Formula & Case & Theory & Remark & Result \\
\hline
amorphous In-Ga-Zn-O (In:Ga:Zn = 5:1:3) & Zn atom (bonded to 4 O; 3.96 Å from the defect) at interstitial H (charge -1; as H on metal; nearest metals Zn at 1.7 Å, Ga at 1.7 Å, Zn at 2.8 Å, Zn at 2.9 Å and Ga at 3.1 Å) & LAK on r²SCAN geometries & such values missed their lab check; a learned potential made the glass; usually not the lowest form at this charge; includes a lasting rearrangement of the glass; the sign means little, as η is near 1 & quadrupole coupling C_Q of ⁶⁷Zn -16.3 MHz \\
the gas-phase reaction Al(CH3CH(CH2)CH3)2(hfac) → AlH(CH3CH(CH2)CH3)(hfac) + CH3C(CH2)CH3 & hfac: hexafluoroacetylacetonate & r²SCAN+rVV10//PBE0-D3(BJ) & not checked against measurements & reaction enthalpy at 298 K 109.7 kJ/mol \\
gaseous Ru(Si(OH)3)Cp & - & ωB97X-D3(BJ) & - & dipole moment 1.32 D \\
amorphous InGaZnO4 with a low mass density of 5.53 g cm⁻³ & O atom (bonded to 1 In, 1 Ga and 1 Zn; 2.93 Å from the defect) at an O vacancy holding one H (charge -1; as H on metal; the missing O was bonded to 3 In and 1 Ga; nearest metals Zn at 1.4 Å, In at 1.8 Å, In at 2.3 Å, Ga at 3.0 Å and Ga at 3.5 Å) & r2SCAN meta-GGA & such values missed their lab check; a learned potential made the glass; metals trap two of the electrons, and in HSE06 such forms are almost never as stable as charge +1; includes a lasting rearrangement of the glass & quadrupole coupling C_Q of ¹⁷O 4.53 MHz; field-gradient asymmetry η 0.50 \\
SiHBr* → SiH* + Br* on Mo(321) & - & r²SCAN+rVV10//rev-vdW-DF2 & the same calculation in rev-vdW-DF2 missed its lab check; no saddle, as the path falls straight to the products & energy of the proposed path's top above the adsorbed reactant 0.09 eV \\
B at the Ir(111)/α-Al2O3(0001) coincidence interface with Al-terminated α-Al2O3 & one solute atom per 0.77 nm², matched at 3:1 surface cells, rotated by 30°, Al2O3 strained by -1.1% and -1.1% & r2SCAN meta-GGA & this method missed its lab check; an idealized interface, with no sites tried inside the Al2O3; the cell's two interfaces act on each other across the thin layer & Rice-Wang change in the work of separation per solute atom (negative if embrittling) (solute on the Ir fracture surface) -0.03 eV; change in the work of separation per area (solute on the Ir fracture surface) -0.01 J/m² \\
Ge–Si bond oxidation in GeH2(SiH3)-SiH3 (SiGe model cluster) by aqueous HO2⁻ & 6 further explicit waters, etchant at 1 mol/L, multistep oxidation & PBE0-D3(BJ)/SMD//B3LYP-D4 & this method missed its lab check; the change with temperature is unreliable; ωB97M-V's barriers for Ge and SiGe are far above those from measured etch rates & log10 of the Eyring rate per bond in s⁻¹ (80 °C, 1 mol/L of etchant) 4.7 \\
CH2NH dissociation into CH2 and NH on the Si-terminated (011) surface of IrSi (lattice axes b < a < c) & - & RPBE//rev-vdW-DF2 & not checked against measurements & reaction energy (each species adsorbed separately) 0.59 eV \\